Calculated properties

According to r2SCAN, Ta at a Σ = 7 (321)[-111] symmetric tilt boundary in BCC Mo (substituted for the most compressed Mo atom, one solute atom per 0.93 nm² of grain boundary) (remark: this method missed its lab check) has a ΔE_seg (bulk Mo substitutional reference, negative = exothermic segregation) of 0.38 eV. At the r2SCAN level, an O atom (bonded to 2 Ga and 1 Zn; 2.97 Å from the defect) at an O vacancy (charge +2; the missing O was bonded to 2 Ga and 1 Zn; nearest metals Zn at 2.8 Å, Ga at 3.0 Å, Ga at 3.1 Å, Ga at 3.1 Å and Zn at 3.1 Å) in reduced-density amorphous InGaZnO4 (ρ = 5.24 g cm⁻³) (remark: not checked against measurements; a learned potential made the glass; includes a lasting rearrangement of the glass; without the cell's charged background, about 0.2 eV higher per unit of positive charge; with the core hole its sign may differ) shows an initial-state O 1s core-level binding energy shift relative to the O average in the defect-free film of 0.12 eV and an initial-state contribution to the O 1s binding energy shift, referenced to the same atom with no defect present of 0.40 eV.